crystal; case; method; remark; ¹⁷O quadrupole coupling C_Q (eQV_zz/h) [MHz]
amorphous InGaZnO4 of low density (5.53 g/cm³); "O atom (bonded to 1 In, 1 Ga and 2 Zn; 3.11 Å from the defect) at interstitial H (charge -1; as a hydroxyl; nearest metals Zn at 2.3 Å, Zn at 2.4 Å, Ga at 3.0 Å, In at 3.0 Å and Zn at 3.0 Å)"; HSE06 on r2SCAN geometries; "such values missed their lab check; a learned potential made the glass; metals trap two of the electrons, and in HSE06 such forms are almost never as stable as charge +1; includes a lasting rearrangement of the glass"; 2.39